HSE06 on r²SCAN geometries gives an O atom (neighbours Ga at 1.81 Å (which has 4 O), Ga at 1.88 Å (4 O), In at 2.18 Å (4 O); 3.3 Å from the defect) at an O vacancy holding one H (charge 0; as H on metal; the missing O was bonded to 2 In and 1 Zn; nearest metals In at 1.9 Å, In at 2.3 Å, Zn at 2.4 Å, In at 3.2 Å and Zn at 3.3 Å) in a-InGaZnO4 (low density, 5.53 g/cc) (remark: not checked against measurements; a learned potential made the glass; this form is never the stable one in HSE06) a ¹⁷O a_iso of -59.7 MHz, a principal value of A(¹⁷O) with the smallest magnitude of -53.0 MHz, a principal ¹⁷O HFCC (middle in magnitude) of -53.2 MHz and a principal ¹⁷O hyperfine coupling constant of largest magnitude of -72.9 MHz.